First-principles data

Within r2SCAN meta-GGA, the NbCr2C2 (131) surface [Cmcm, No. 63] is found to have a surface energy of 2.12 J/m².

The (100) surface of AgScF6 [Fm-3m] was studied in r2SCAN meta-GGA, where its surface energy equals 0.52 J/m².

The (11-26) surface of NiTiO3 [R3c] was studied in r2SCAN+U (remark: may be polar), where its surface energy equals 1.60 J/m².

Within r2SCAN+rVV10, the (210) facet of TlBiSe2 (thallium bismuth selenide) [Fd-3m, No. 227] is found to have a surface energy of 0.42 J/m².

the Mn2AlC (10-12) surface [P63/mmc, No. 194] was studied in DFT (PBEsol), where its surface energy equals 2.21 J/m².

The (114) surface of Co5SiB2 [I4/mcm] was studied in r2SCAN meta-GGA, where its surface energy equals 2.44 J/m².

Within r2SCAN meta-GGA, the orthorhombic perovskite lanthanum yttrium oxide (100) surface is found to have a surface energy of 1.11 J/m².

The (011) surface of Ti2MnNiGeSi [Pmn21] was studied in r2SCAN+rVV10, where its surface energy equals 2.37 J/m².